TiSn2S3Se3 (P3m1) by rSCAN => hole mass (harmonic mean over directions) 0.221 m_e
monoclinic Pt2 S4 Se3 Sn2 Te1 (Cm) by rVV10 (remark: doubtful: the gap is so narrow that the bands may be inverted) => hole mass (harmonic mean over directions) 0.213 m_e